## splitting of chemisorbed SiBr3CH3 into adsorbed SiBr2CH3 and a bromine adatom on Si-terminated NbSi2(10-12)
rev-vdW-DF2 results
remark: the surface itself rearranges
length of the breaking Si-Br bond in the transition state: 2.35 Å
ν_imag of the transition state (magnitude, slab frozen): 44 cm⁻¹
net atomic Bader charges summed over the adsorbate in the transition state: -0.10 e
zero-point vibrational energy correction to the forward reaction barrier: -0.02 eV